Simulation summary

crystal	space group	theory	result
cubic Ag2NbO6V	Fm-3m	PBEsol	elastic modulus C44 60.92 GPa; Poisson's ratio ν_H in the Hill approximation 0.344; isotropic aggregate V_P 6.837 km s⁻¹; transverse elastic wave velocity in the polycrystal 3.336 km s⁻¹; Debye temperature from elastic constants 496.5 K
cubic In2LiPt	Fm-3m	r2SCAN	volume per atom 17.5 A^3/atom